Formula, Symmetry, Case, Method, Remark, Result
HfZrGe₂O₈, C2, "neutral V_Ge (site 2 of 2), 24-atom cell", HSE06@PBE, -, computed widest band gap in the vicinity of the Fermi level 3.358 eV; computed energy of the lowest unoccupied state relative to the highest occupied state 2.040 eV; total spin moment per cell 4 Bohr magnetons; maximum spin magnetic moment on a single atom 0.449 Bohr magnetons
Al₆C₃N₂, R3̄m, "neutral V_N, 33-atom cell", DFT-PBE, doubtful, computed widest band gap in the vicinity of the Fermi level 0.495 eV